First-principles data

rev-vdW-DF2 run on adsorbed C₂H₄ on Si–Ti-terminated C54-TiSi₂(131) (lattice constants ordered a < b < c) (remark: this method missed its lab check on binding energies) finished: harmonic free energy of adsorption at 10 Pa (200 °C) = -0.06 eV, harmonic free energy of adsorption at 10 Pa (300 °C) = 0.20 eV, harmonic free energy of adsorption at 10 Pa (400 °C) = 0.47 eV
HSE06-D3(BJ)//r2SCAN+rVV10 run on α-cristobalite SiO2(101) with 4.9 single silanols per nm², reaction O-Zr(NMe2)3* + H2O → O-Zr(NMe2)2(OH)* + HNMe2 (co-reactant's ligand exchange; following O-H* + Zr(NMe2)4 → O-Zr(NMe2)3* + HNMe2; the grafted Zr is bonded to one O and one OH of the surface), 1.63 nm² cell (remark: not checked against measurements; includes a rearrangement after desorption; other bonds change too; the starting surface has a lower form) finished: desorption energy of the gaseous product = 0.01 eV
RPBE ΔSCF on r2SCAN+rVV10 geometries run on Ru(0001) surface with a 1/4 ML p(2×2) oxygen adlayer in hcp hollow sites, C atom (in CH3O3S; bonded to 3 H and S) of reacted MeSO3H (split into CH3O3S (on Ru) and H (on O)), surface coverage 0.99 nm⁻² (remark: not checked against measurements; other products may be lower; the hole is probably overscreened in this small cell) finished: core-level C 1s binding-energy shift (relative to C bonded to 3 H and S in gaseous MeSO3H, after adding the adsorbate-free surface's work function) = -0.58 eV
r2SCAN meta-GGA run on non-crystalline InGaZnO₄ formed by cooling at 3 kelvin per picosecond, O atom (bonded to 2 Ga and 2 Zn; 3.15 Å from the defect) at an O vacancy (charge 0; the missing O was bonded to 2 In, 1 Ga and 1 Zn; nearest metals Ga at 1.5 Å, Zn at 1.8 Å, In at 2.0 Å, In at 2.5 Å and Zn at 3.3 Å) (remark: not checked against measurements; a learned potential made the glass; with the core hole its sign may differ) finished: initial-state O 1s binding-energy shift (relative to its element's mean in the defect-free film) = 0.40 eV, initial-state O 1s binding-energy shift (relative to the same atom without the defect) = -0.02 eV
r2SCAN+rVV10 run on bare (111)-oriented rhodium surface, C atom (bonded to 3 H and C; one of 2 alike) of intact adsorbed iPrOH, surface coverage 1.01 nm⁻² finished: shortest bond length C-H = 1.09 Å, longest bond length C-H = 1.10 Å, bond length C-C = 1.51 Å, height above the adsorbate-free surface's top heavy atom = 3.3 Å
PBEsol ΔSCF on r2SCAN+rVV10 geometries run on bare Co(0001), S atom (in CH3O2S; bonded to 2 O and C, and to Co of the surface) of reacted MeSO3H (split into CH3O2S (on Co) and OH (on Co)), coverage 1.19 per nm² (remark: its lab check passed, but had no case like this; other products may be lower) finished: core-level S 2p3/2 binding energy (from the Fermi level, calibrated to one measured line) = 165.98 eV
HSE06 hybrid DFT run on diamond cubic Si in Fd-3m, Mg on Si's site, charge 0, spin 1, about C3v symmetry, nucleus: Si with 3 Si at 2.32 to 2.33 Å and 1 Mg at 2.61 Å, with the most spin, mean of 3 alike (remark: the isotropic part lacks core polarization) finished: isotropic ²⁹Si hyperfine coupling a = -36.6 MHz, axial ²⁹Si hyperfine coupling b (A∥ = a + 2b) = -19.3 MHz
rev-vdW-DF2 run on Sb substituting for one Co atom at a depth of 3.8 Å in Si-terminated CoSi₂(111) (remark: metastable, as a structure with a displaced host atom lies lower) finished: height of Sb above the clean surface's top atoms = -3.49 Å, displacement of Sb from the lattice site = 0.29 Å, distance from Sb to the nearest Si = 2.64 Å, Bader charge of Sb = -0.41 e, largest displacement of a host atom = 0.82 Å
r2SCAN+rVV10 run on HfO₂ in the antipolar Pbca structure, dual-substituted on the cation sublattice with 12.5% Gd and 12.5% Ta, fully relaxed, single Hf₂₄Gd₄Ta₄O₆₄ SQS finished: effective coordination number of Gd = 6.8, mean bond length of Gd = 2.282 Å, effective coordination number of Hf = 6.8, mean bond length of Hf = 2.137 Å, effective coordination number of Ta = 6.6, mean bond length of Ta = 2.047 Å
rev-vdW-DF2 run on CH₃CCC(CH₃)O* → CH₃CCCCH₃* + O* on Al/Ni-terminated NiAl(110) finished: C-O distance in the transition state (breaking bond) = 2.04 Å, magnitude of the transition state's imaginary frequency (rigid slab) = 354 cm-1, net Bader charge on the adsorbate in the transition state = -2.55 e, zero-point correction to the forward barrier = -0.08 eV
scalar-relativistic LDA run on free pair of neutral tellurium and osmium atoms, collision: head-on, energy: CM frame, electronic state: lowest found (remark: not checked against measurements) finished: distance of closest approach (at 300 eV) = 1.005 Å, distance of closest approach (at 1000 eV) = 0.754 Å, distance of closest approach (at 3000 eV) = 0.556 Å
DFT (PBEsol) run on ZrSiO4 in I41/amd, Cu migration by the interstitial mechanism, path: the lowest for long-range travel along one line, charge +1 (remark: not checked against measurements) finished: lowest principal value of the saddle's elastic dipole less the ground state's orientation average (positive if it expands the crystal) = -0.2 eV, middle principal value of the saddle's elastic dipole less the ground state's orientation average (positive if it expands the crystal) = 0.6 eV, highest principal value of the saddle's elastic dipole less the ground state's orientation average (positive if it expands the crystal) = 0.8 eV
r2SCAN+rVV10 run on slab model of the tetragonal HfO₂ (101) surface (P42/nmc, free-standing, 6 cation layers), indexing cell: 3.6 × 3.6 × 5.2 Å, surfaces: bare, defects per 45 Å² cell: 1 Ca_Hf and 1 V_O, dopant position: outermost cation layer (remark: not checked against measurements; includes the doped film's leaving its phase) finished: mean effective coordination number of Ca = 6.7, mean bond length of Ca = 2.418 Å, mean Bader charge of Ca = 1.62 e, shortest distance from Ca to O vacancy = 4.13 Å, mean change in the bond vectors far from the dopants = 0.49 Å
B2GP-PLYP-D3(BJ)//ωB97X-D3(BJ) run on cleavage of the SnF₃(NH₃)–F bond in gas-phase SnF₄(NH₃) (remark: not checked against measurements) finished: bond dissociation energy at 0 K = 4.75 eV
ωB97M-V/SMD//B3LYP-D4 run on the second intermediate in the aqueous oxidation of the Si-Sn bond of Si(OH)3-SnH3 (a cluster model of SiGeSn) by peracetic acid, 3 further explicit waters, etchant at 1 mol/L, multistep oxidation; at this point: with the bond broken and a new group on the center finished: intrinsic atomic orbital charge on the central Si = 1.96 e, intrinsic atomic orbital charge on the leaving Sn = 0.01 e
r2SCAN meta-GGA run on non-crystalline Ga-Zn oxide of metal composition Ga:Zn = 1:5, Zn atom (bonded to 4 O at 1.92 to 2.00 Å), melt-quench model no. 2, without defects (remark: such values missed their lab check; a learned potential made the glass) finished: quadrupole coupling C_Q of ⁶⁷Zn = 7.6 MHz, field-gradient asymmetry η = 0.47
r2SCAN meta-GGA run on wurtzite Al₀.₆₇Sc₀.₃₃N with 8.33% La on the cation sublattice, fully relaxed, single Al₂₈Sc₁₆La₄N₄₈ SQS finished: static permittivity perpendicular to c (at fixed strain) = 11.30, static permittivity along c (at fixed strain) = 15.14
r2SCAN+rVV10 run on HF/TiO₂(110) (rutile, 1.7 molecules nm⁻² adsorbed on the clean surface), in-plane supercell area: 1.15 nm2 (remark: a rebuilt layer, which a real surface needn't reach; from a provisional projection; sensitive to the slab's thickness) finished: mean H-O ICOHP (added H bonded to 1 O) = -9.16 eV, mean H-O bond order ICOBI (added H bonded to 1 O) = 0.75
r2SCAN with spin–orbit coupling run on RhSn₂ in I4/mcm, crystal structure from r2SCAN finished: ballistic conductance per area (across the (001) plane) = 0.418 ×10¹⁵ S/m², ballistic conductance per area (across the (100) plane) = 0.522 ×10¹⁵ S/m², ballistic conductance per area (across the (110) plane) = 0.494 ×10¹⁵ S/m², ballistic conductance per area (across the (101) plane) = 0.459 ×10¹⁵ S/m², ballistic conductance per area (across the (111) plane) = 0.467 ×10¹⁵ S/m²
RPBE + a wind-force scattering model run on ZrSi₂ in Cmcm, exchange of a host Si atom with a neighboring Si vacancy, migration path of length 3.48 Å and fractional vector [-0.5, 0.2, 0], initial site Si 4c with closest neighbor Si at 2.39 Å, final site Si 4c with closest neighbor Si at 2.60 Å (remark: the same calculation in r2SCAN missed its lab check; the scattering model may not suit this case; the calculated sign isn't robust; its sign is often wrong in transition metals) finished: electron-wind coefficient K, the wind's effective charge times the resistivity (negative if pushed along the electron flow) (current along the jump) = -18 μΩ cm
transition-state theory on rev-vdW-DF2//r2SCAN+rVV10 run on Cu (111), bare, RuO4 adsorbed on a full inhibitor layer of methanesulfonic acid (bound by MeSO3H → CH3SO3* + ½ H2; 5.4 per nm²), A = 1.48 nm², P = 10 Pa (remark: not checked against measurements; the adsorbed precursor has a lower state, perhaps behind a barrier; the adsorbed precursor is ionized, so this holds only at about one per cell; the inhibitors move aside, over an unknown barrier; the reference layer relaxed to a lower form; with estimated vibrations) finished: log10 of the equilibrium fractional coverage by the intact molecule, ignoring reactions (250 °C) = -6.5
transition-state theory on ωB97M-V//r2SCAN+rVV10 run on amorphous Ta₂O₅ with 4.7×10¹⁴ OH/cm², reaction O-H* + Hf(NMe2)4 → O-Hf(NMe2)3* + HNMe2 (Hf(NMe2)4 = tetrakis(dimethylamido)hafnium) at a full inhibitor layer of (dimethylamino)trimethylsilane (bound by SiMe3(NMe2) + H* → SiC3H9* + C2H7N; 3.9 per nm²), less one molecule per cell,, A = 1.27 nm², P = 10 Pa (remark: not checked against measurements; an unconfirmed saddle; one patch of a glass that a learned potential made; the slab has a lower form; with estimated vibrations) finished: Arrhenius activation energy of the reaction from the adsorbed state (250 °C) = 0.17 eV, log10 of the rate constant of the reaction from the adsorbed state in s⁻¹ (250 °C) = 8.1, log10 of the reverse rate constant in s⁻¹ (250 °C) = 9.3, log10 of the reaction probability per collision (250 °C) = -5.7
optB88-vdW//r2SCAN+rVV10 run on clean (100) surface of TiN, reaction [CH3S]* + Ru(tmm)(CO)3 → [CH3S]Ru(tmm)(CO)2* + CO (Ru(tmm)(CO)3 = tricarbonyl(trimethylenemethane)ruthenium) at a full inhibitor layer of methanethiol (bound by MeSH → CH3S* + ½ H2; 6.2 per nm²), 1.78 nm² periodic slab model (remark: not checked against measurements; its electronic state is in doubt) finished: reaction energy (from the separated reactants to the adsorbed products) = 0.95 eV
HSE06 hybrid DFT run on zinc-blende GaP in F-43m, Ru on Ga's site, net spin 1 μB at charge 0 and 2 μB at charge -1 (remark: the spin is unsure; from an extrapolated curve; such barriers missed their lab check, and real ones can be far lower) finished: classical capture barrier from the configuration-coordinate curves (electron capture at charge 0) = 0.63 eV, classical capture barrier from the configuration-coordinate curves (hole capture at charge -1) = 1.91 eV